PBEsol+DMFT run on Cr3Si-type Nb₃Si, Mn-for-Si substitution (MnSi), x_Mn = 12.5% finished: largest lasting moment of a d shell in the paramagnet = 0.506 μB, largest instantaneous moment of a d shell = 2.292 μB
PBEsol+DMFT run on cubic RhCo₂ (space group Fd3̄m, No. 227), Ir-for-Rh substitution (IrRh), on 1 of 8 sublattice sites finished: largest lasting moment of a d shell in the paramagnet = 0.878 μB, largest instantaneous moment of a d shell = 1.656 μB
PBEsol+DMFT run on NbW2Mo4 (space group Fmmm), (100) surface, 4.7 Å film finished: largest lasting moment of a d shell in the paramagnet = 0.192 μB, largest instantaneous moment of a d shell = 1.805 μB, mass enhancement of the quasiparticles = 1.103
PBEsol+DMFT run on trigonal YH₆Cu₃O₆Cl₃ (space group P3̄m1, No. 164), S-for-Cl substitution (SCl) (14-fold site), on 1 of 6 sublattice sites (remark: not the ground state) finished: largest lasting moment of a d shell in the paramagnet = 0.875 μB, largest instantaneous moment of a d shell = 0.947 μB
PBEsol+DMFT run on cubic Ti₆IrBi (space group Pm3̄, No. 200) finished: largest lasting moment of a d shell in the paramagnet = 0.184 μB, largest instantaneous moment of a d shell = 1.663 μB
PBEsol+DMFT run on trigonal BaRhBiO₆ (space group P312, No. 149), (112̄0) slab, thickness t = 5.4 Å finished: largest lasting moment of a d shell in the paramagnet = 0.031 μB, largest instantaneous moment of a d shell = 1.412 μB
PBEsol+DMFT run on hexagonal MnSn (space group P6/mmm, No. 191), (101̄1) slab, thickness t = 4.2 Å finished: largest lasting moment of a d shell in the paramagnet = 3.706 μB, largest instantaneous moment of a d shell = 3.808 μB
PBEsol+DMFT run on orthorhombic Ca₂TiNi₃As₄ (space group C222, No. 21), Pb-for-As substitution (PbAs) (site 3 of 3), on 1 of 12 sublattice sites finished: largest lasting moment of a d shell in the paramagnet = 0.187 μB, largest instantaneous moment of a d shell = 1.654 μB
PBEsol+DMFT run on rhombohedral Mg₂MoInO₆ (space group R3, No. 146), Be-for-Mg substitution (BeMg) (site 1 of 2), on 1 of 8 sublattice sites finished: largest lasting moment of a d shell in the paramagnet = 0.890 μB, largest instantaneous moment of a d shell = 1.635 μB
PBEsol+DMFT run on orthorhombic RuAlGa (space group Fdd2, No. 43) finished: largest lasting moment of a d shell in the paramagnet = 0.009 μB, largest instantaneous moment of a d shell = 1.427 μB
PBEsol+DMFT run on rhombohedral Fe₄Ni (space group R3̄m, No. 166), (101̄1) slab, thickness t = 4.2 Å finished: largest lasting moment of a d shell in the paramagnet = 2.628 μB, largest instantaneous moment of a d shell = 2.808 μB
PBEsol+DMFT run on NaCaCrH6 (space group F-43m), Ni substituting for Cr, 1 in 4 finished: largest lasting moment of a d shell in the paramagnet = 3.236 μB, largest instantaneous moment of a d shell = 3.420 μB
PBEsol+DMFT run on monoclinic CuAgCl₈ (space group C2, No. 5) finished: largest lasting moment of a d shell in the paramagnet = 0.007 μB, largest instantaneous moment of a d shell = 0.130 μB
PBEsol+DMFT run on trigonal Ag₂RhBr₆ (space group P3̄1m, No. 162) finished: largest lasting moment of a d shell in the paramagnet = 0.000 μB, largest instantaneous moment of a d shell = 1.146 μB
PBEsol+DMFT run on Ni₃P (trinickel phosphide), (001)-oriented slab, thickness t ≈ 10 Å finished: largest lasting moment of a d shell in the paramagnet = 0.101 μB, largest instantaneous moment of a d shell = 0.994 μB, mass enhancement of the quasiparticles = 1.415
PBEsol+DMFT run on tetragonal Ba₂Ag₂NiO₂Se₂ (space group I4/mmm, No. 139) finished: largest lasting moment of a d shell in the paramagnet = 1.653 μB, largest instantaneous moment of a d shell = 1.737 μB
PBEsol+DMFT run on rhombohedral LiLa₂FeO₆ (space group R3̄, No. 148) (remark: not the ground state) finished: largest lasting moment of a d shell in the paramagnet = 2.831 μB, largest instantaneous moment of a d shell = 3.101 μB
PBEsol+DMFT run on hexagonal RhCo₃ (space group P6₃/mmc, No. 194), (0001) slab, thickness t = 6.1 Å finished: largest lasting moment of a d shell in the paramagnet = 1.141 μB, largest instantaneous moment of a d shell = 1.754 μB, mass enhancement of the quasiparticles = 2.627
PBEsol+DMFT run on AgCo₂NiF₈, (010)-oriented slab, ≈10-Å-thick layer, indices in the ordered crystal's lattice basis (remark: not the ground state) finished: largest lasting moment of a d shell in the paramagnet = 2.906 μB, largest instantaneous moment of a d shell = 2.922 μB
PBEsol+DMFT run on orthorhombic Hf₆Fe₂CoN₆ (space group Fmmm, No. 69) finished: largest lasting moment of a d shell in the paramagnet = 0.424 μB, largest instantaneous moment of a d shell = 1.592 μB, mass enhancement of the quasiparticles = 1.715
PBEsol+DMFT run on Li2PdBr6 (space group P-31m) finished: largest lasting moment of a d shell in the paramagnet = 0.000 μB, largest instantaneous moment of a d shell = 1.005 μB
PBEsol+DMFT run on tetragonal Pt₄Ni₅ (space group I4/mmm, No. 139) finished: largest lasting moment of a d shell in the paramagnet = 0.369 μB, largest instantaneous moment of a d shell = 1.065 μB, mass enhancement of the quasiparticles = 1.784
PBEsol+DMFT run on cubic HfTiFeIr (space group F4̄3m, No. 216), neutral Hf antisite on the Ir site (HfIr), supercell size: 32 atoms finished: largest lasting moment of a d shell in the paramagnet = 0.893 μB, largest instantaneous moment of a d shell = 1.862 μB
PBEsol+DMFT run on FeTi2O5 (space group Cmcm), (001) surface, 20.0 Å film finished: largest lasting moment of a d shell in the paramagnet = 3.830 μB, largest instantaneous moment of a d shell = 3.859 μB